First-principles data

With DFT (PBEsol), we obtain for the band of the O-H stretch of OH bonded to Hf (the highest in wavenumber of 3 such; one mode per cell) at the reacting site after the step O-HfCl(OH)2* + H2O → O-Hf(OH)3* + HCl (earlier: HfCl4 binds at O-H and loses Cl as HCl, then H2O replaces the grafted group's Cl with OH, releasing HCl (twice)) on low-cristobalite SiO2(101) (single-silanol coverage: 4.9 nm⁻²) (supercell cross-section 1.6 nm²) (remark: not checked against measurements; the product may have lower forms) an infrared intensity (per cell, field normal to the surface) of 110 km/mol.
With RPBE ΔSCF on r2SCAN+rVV10 geometries, we obtain for a C atom (bonded to 2 F, and to 2 Mo of the surface) of intact adsorbed CF2 on Mo(110) surface with a 1/2 ML (2×1) oxygen overlayer in threefold sites (areal coverage of 0.89 per square nanometer) (remark: its lab check passed, but had no case like this) a core-level C 1s binding energy (from the Fermi level, calibrated to one measured line) of 286.03 eV.
Calculations on an extra Al atom in amorphous GeSe (charge +1, mean over cells) with HSE06 on r2SCAN geometries (remark: not checked against measurements; a learned potential made the glass; a lower path may be missing) yield a barrier to migrate 10 Å from its lowest site of 1.86 eV.
Calculations on an O atom (bonded to 3 Ga; 3.82 Å from the defect) at an O vacancy with one H 2.4 Å away (charge -1; as H on metal; the missing O was bonded to 4 Ga; the metals nearest to the vacant site are Ga at 1.2 Å, Ga at 1.5 Å, Ga at 3.2 Å, Ga at 3.4 Å and Ga at 3.4 Å) in glassy Ga2O3 with HSE06 on r2SCAN geometries (remark: such values missed their lab check; a learned potential made the glass; metals trap two of the electrons) yield a quadrupole coupling C_Q of ¹⁷O of 5.91 MHz.
With rev-vdW-DF2, we obtain for Si3H8 adsorbed on Si-terminated CoSi2(111) precovered with 1.3 iPr-amd per nm² (1.49 nm² cell, iPr-amd: N,N'-diisopropylacetamidinate) a longest Si-H bond length within the adsorbate of 1.50 Å and a Si-Si bond length within the adsorbate of 2.35 Å.
Calculations on a single In adatom on Cu(110) with r2SCAN+rVV10 (remark: this method missed its lab check on metal adatoms) yield an adsorption energy from the free atom (negative if bound) of -3.350 eV.
Calculations on SiH2Cl2* → SiHCl2* + H* on NiSi2(111), Si-terminated, 5.2 CH2CHCH2 nm⁻² precoverage (cell cross-section 1.15 nm^2) with rev-vdW-DF2 (remark: this method missed its lab check on clean surfaces' barriers; the surface itself rearranges; the layer has a lower arrangement that the search missed; the barrier may be too high, as the path starts above the reactants' lowest state; the layer rearranges into a higher form than its reference, and a lower one may exist; the search may have missed a lower arrangement of the layer) yield an activation barrier from the adsorbed reactant of 1.77 eV and a reverse activation barrier from the separately adsorbed products of 1.82 eV.
Calculations on an I dopant on an As site (I_As) in ordered AlSb0.75As0.25 [No. 215] (alloy with an ordered atomic arrangement) with G₀W₀@r2SCAN + r2SCAN+rVV10 relaxation energies (remark: spin-orbit coupling matters here, and is left out; a charge may not be stable; not converged with the cell's size; not checked against measurements) yield a transition level above valence band (+2/+1) of 1.28 eV and a transition level above valence band (+1/0) of 1.37 eV.
Calculations on Al(N(CH3)2)(EtCp) adsorbed on Al-terminated Ni2Al3(10-11) with rev-vdW-DF2 yield a work function change on adsorption (one adsorbate per 1.93 nm²) of -0.24 eV and a highest harmonic wavenumber of the adsorbate of 3069 cm-1.
With harmonic transition-state theory on RPBE//rev-vdW-DF2, we obtain for the decomposition of Si3H8* to SiH3SiHSiH3* + H* over silicon-terminated NbSi2(10-12) with preadsorbed iodine (5.2 atoms/nm²) (cell cross-section 1.53 nm^2) (remark: the surface itself rearranges; the layer rearranges into a higher form than its reference, and a lower one may exist) a log10 of the backward rate constant in s⁻¹ (300 °C, per site at unit coverages) of 5.6.
With r2SCAN+rVV10, we obtain for Pd_2/GaAs(110) (clean surface) (most favorable adsorption geometry found, cluster unreacted with the surface) (remark: this method missed its lab check; an atom lies within the surface; this method wrongly makes the bulk metal magnetic) an energy per atom relative to the bulk metal of 0.62 eV.
Calculations on a Ga atom (bonded to 4 O; 3.87 Å from the defect) at an O vacancy (charge 0; the missing O was bonded to 1 In and 2 Ga; nearest metals Ga at 1.4 Å, In at 1.7 Å, Ga at 2.6 Å, Ga at 3.5 Å and Ga at 3.5 Å) in indium gallium oxide (amorphous, 1 In per 5 Ga) with DFT (r2SCAN) (remark: not checked against measurements; a learned potential made the glass; includes a lasting rearrangement of the glass; with the core hole its sign may differ) yield an initial-state Ga 1s binding-energy shift (relative to its element's mean in the defect-free film) of 0.16 eV and an initial-state Ga 1s binding-energy shift (relative to the same atom without the defect) of 0.06 eV.
With HISS, we obtain for Ga on As's site near the interface of Al2O3 on As-terminated GaAs(001) (1.5 Å into the GaAs from interface 2, the lower As-terminated (001) face of GaAs against Al2O3, at a site bonded to 1 Al + 1 As + 2 Ga) (remark: one site in one model; includes a wider rearrangement of the stack; not converged with the cell's size; the same calculation in HSE06 missed its lab check) an effective correlation energy U (charge +1) of -0.09 eV and an effective correlation energy U (charge 0) of 0.36 eV.
Calculations on a Nb dopant on a vanadium site (Nb_V) in V2AlC [No. 194] with optB86b-vdW on r2SCAN geometries (remark: not checked against measurements) yield a solution energy (against bulk Nb and bulk V) of 0.30 eV.
Calculations on a polar Pca2_1 Hf0.5Zr0.5O2(111) slab between the (0001) faces of two ruthenium electrodes shorted together (6 cation planes thick, ordered alloy, hcp Ru strained to fit the film, abrupt single-domain model, polarization counted from cubic fluorite, with In in place of all the outermost cations and 1/2 O removed for each outermost cation at its top interface) with RPBE on r2SCAN+rVV10 geometries (remark: not checked against measurements) yield a difference between the polarities in the two interfaces' mean electron barrier (polarized up minus down) of 0.06 eV and an energy difference between the polarities (polarized up minus down) of -0.59 J/m².
With PBEsol on HSE06 geometries, we obtain for a B antisite on the N site (B_N) in hexagonal BN (at the measured lattice, charge -1, spin 1/2, about C3v symmetry, nucleus: B with 3 N at 1.46 Å, 2.93 Å from the atom with the most spin, mean of 3 alike) an isotropic ¹¹B hyperfine coupling a of 0.71 MHz, an axial ¹¹B hyperfine coupling b (A∥ = a + 2b) of 1.14 MHz, a quadrupole coupling eQVzz/h of ¹¹B of 3.45 MHz and a net spin on the atom (in its Voronoi cell) of 0.018 electrons.
Calculations on the reaction O-H* + BF3 → O-BF2* + HF (first ligand exchange) on hydroxylated α-Al2O3(0001) surface with 15.3 nm⁻² of bridging OH (slab area 1.37 nm² per cell) with r2SCAN+rVV10 yield a length of the new B-O bond in the product of 1.33 Å.
Calculations on rock-salt MgO with 2 Li for Mg and 2 F for O in 16 formula units (lowest arrangement found, stress-free, space group Fmmm, pseudocubic axes a ≤ b ≤ c) with DFT (PBEsol) (remark: the same calculation in PBEsol on the r2SCAN+rVV10 structure missed its lab check) yield an optical permittivity along a of 3.03, an optical permittivity along b of 3.04 and an optical permittivity along c of 3.04.
With rev-vdW-DF2, we obtain for an ordered monolayer of the carboxylic acid C13H23F3O2 (R-COOH → RCOO* + H*, R = 12,12,12-trifluorododecyl, H* on a surface anion) on bare rutile TiO2(110) (surface density 3.92 molecules per nm², 3 in each cell) (remark: this kind of calculation missed its lab check; sensitive to the slab's thickness; such tilts were far too large; not every molecule is bonded to the surface; protons moved, so the layer isn't quite the equation's product) a mean tilt of the tails from the surface normal of 42.7 degrees.
Calculations on the reaction Ni(CH2CHCH2)(Cp)* → Ni(CH2CHCH)(Cp)* + H* on Ni-terminated δ-Ni2Si(100) (axes b < a < c) precovered with 5.7 CH3 per nm² (cell cross-section 1.05 nm^2) with harmonic transition-state theory on RPBE//rev-vdW-DF2 (remark: the layer rearranges into a higher form than its reference, and a lower one may exist; may be too fast, as any rise to the separated fragments isn't counted) yield a log10 of the reaction probability per collision from the gas (300 °C, if the layer doesn't block it) of -25.4.
With r2SCAN+rVV10, we obtain for the band of the antisymmetric Mo-F stretch of F bonded to Mo (mixed with the Mo-O stretch of OH bonded to Hf and Mo; one mode per cell) at the reacting site after the step O-MoF5* + H2O → O-MoF4(OH)* + HF (earlier: MoF6 binds at O-H and loses F as HF) on hydroxylated monoclinic HfO2(-111), with 2.3 terminal OH and 2.3 bridging OH per nm² (1.3 nm² cell) (remark: such values missed their lab check in r2SCAN+rVV10; other bonds also changed, which the equation doesn't show; the product may have lower forms) a harmonic wavenumber of 629 cm-1 and a harmonic wavenumber with D in place of H of 626 cm-1.
With HSE06 on r2SCAN geometries, we obtain for a Zn atom (bonded to 4 O; 3.17 Å from the defect) at interstitial H (charge +1; as a hydroxyl; nearest metals In at 2.6 Å, In at 2.6 Å, In at 2.7 Å, Zn at 2.8 Å and Zn at 2.9 Å) in indium zinc oxide (amorphous, 2 In per 1 Zn) (remark: such values missed their lab check; a learned potential made the glass) a quadrupole coupling C_Q of ⁶⁷Zn of 8.1 MHz.
With DD-PBE0 on HSE06 geometries, we obtain for Pd on Si's site in β-Si3N4 [P63/m] (charge -1, spin 3/2, about Cs symmetry) (remark: the ground state is unsure) a net spin on all the N atoms of 1.32 electrons, a net spin on all the Pd atoms of 1.55 electrons and a net spin on all the Si atoms of 0.13 electrons.
With RPBE//rev-vdW-DF2, we obtain for Ir(PF3) adsorbate on the Si-terminated (011) surface of IrSi (axis setting b < a < c) precovered with 16.5 Si atoms per nm² (cell cross-section 1.57 nm^2) (remark: the same calculation in rev-vdW-DF2 missed its lab check on clean surfaces; the surface itself rearranges; the layer rearranges into a higher form than its reference, and a lower one may exist) a formation energy (against Ir(s), HF(g), PH3(g) and H2(g)) of -3.02 eV and a change in adsorption energy from the clean surface (positive if weaker) of -1.37 eV.
With r2SCAN with a full core hole, we obtain for an O atom (neighbours Ga at 1.83 Å (which has 4 O), Zn at 2.01 Å (4 O), Zn at 2.05 Å (5 O), Zn at 2.30 Å (5 O)) in a-InGaZnO4 cooled at a rate of 3 × 10¹² K/s (melt-quench model no. 8, without defects, 1 eV smearing, energy calibration from the experimental ZnO peak position) (remark: not checked against measurements; a learned potential made the glass) a peak cross-section of the O K-edge absorption (1st of 4 peaks) of 1.17 Mb, a peak cross-section of the O K-edge absorption (2nd of 4 peaks) of 0.93 Mb, a peak cross-section of the O K-edge absorption (3rd of 4 peaks) of 0.65 Mb and a peak cross-section of the O K-edge absorption (4th of 4 peaks) of 0.61 Mb.
Calculations on the gas-phase abstraction Rh(EtCp)(CO)2 + Cl → Rh(cyclo[C(CHCH3)CHCHCHCH])(CO)2 + HCl with r2SCAN-D4//ωB97X-D3(BJ) (remark: the same calculation in ωB97M-V missed its lab check on transition metals' reaction enthalpies) yield a reaction enthalpy at 298 K of -86.4 kJ/mol.
Calculations on an O vacancy holding one H in amorphous In-Ga-Sn oxide (In:Ga:Sn = 4:1:1) (mean over sites) with HSE06 (relaxed in HSE06) (remark: a learned potential made the glass; not checked against measurements; the RPA puts such levels lower in energy; some of its traps are shallow in r2SCAN, and may ionise in a larger cell; leaves out sites that trap nothing; at some sites another trap is over 1 eV lower) yield a transition level below conduction band (+1/-1) of -0.87 eV and a transition level below conduction band (+1/-1, after any downhill hop at each charge) of -1.09 eV.
Calculations on a Ga atom (bonded to 5 O; 2.38 Å from the defect) at interstitial H (charge +1; as a hydroxyl; nearest metals Ga at 2.4 Å, In at 2.6 Å, In at 2.8 Å, In at 2.9 Å and Zn at 3.2 Å) in amorphous phase of In-Ga-Zn-O with 10:1:1 cation stoichiometry with LAK on r2SCAN geometries (remark: such values missed their lab check; a learned potential made the glass; includes a lasting rearrangement of the glass) yield a quadrupole coupling C_Q of ⁷¹Ga of 13.4 MHz.
Calculations on an In atom (neighbours O at 2.13, 2.14, 2.17, 2.20, 2.24 and 2.62 Å; nearest metal Ga at 3.01 Å; 4.86 Å from the defect) at an O vacancy holding one H (charge 0; as H on metal; the missing O was bonded to 2 In and 2 Ga; nearest metals Ga at 1.9 Å, Ga at 2.1 Å, In at 2.2 Å, In at 2.6 Å and Ga at 3.4 Å) in amorphous In-Ga oxide (In:Ga = 2:1) with DFT (r2SCAN) (remark: not checked against measurements; a learned potential made the glass; the structure isn't a minimum in HSE06; it may ionize in a larger cell; this method's Ga and In couplings were 30 to 70% too small in two measured radicals; the isotropic part lacks core polarization; this form is never the stable one in HSE06) yield an isotropic ¹¹⁵In hyperfine coupling of 183 MHz, a principal ¹¹⁵In hyperfine value (smallest in size) of 180 MHz, a principal ¹¹⁵In hyperfine value (middle in size) of 180 MHz and a principal ¹¹⁵In hyperfine value (largest in size) of 188 MHz.
Calculations on the (2 1 1) facet of SrF2 [No. 225] (fluorite-type structure, 15.4 Å slab relaxed in a 1×1 cell, cut between atomic planes 1.18 Å apart, mixed Sr and F termination on both sides, outermost F atom) with DFT (r2SCAN) (remark: the clean faces are a reconstruction, which may need heat to form) yield an outward displacement from the bulk site of 1.03 Å, a lateral displacement from the bulk site of 2.88 Å, a Bader charge of -0.86 e and a shortest F-Sr distance of 2.361 Å.
With rev-vdW-DF2, we obtain for the Co(CO)2(NO)/Co(0001) adsorption system (remark: a ligand is bound by another atom than usual; some starts fell apart, so it may be short-lived) a net Bader charge on the adsorbate of -1.35 e, a work function change on adsorption (one adsorbate per 0.85 nm²) of 0.23 eV and a highest harmonic wavenumber of the adsorbate of 1538 cm-1.
With rev-vdW-DF2, we obtain for an adlayer of dmap on Al/Cu-terminated η2-CuAl(001) (axes b < c < a) (1.23 nm² cell, dmap: 1-dimethylamino-2-propoxide) (remark: may be far too high, as forms that rebuild the surface were set aside) a work function (4.1 per nm²) of 3.04 eV and a mean Bader charge per adsorbate (4.1 per nm²) of -0.88 e.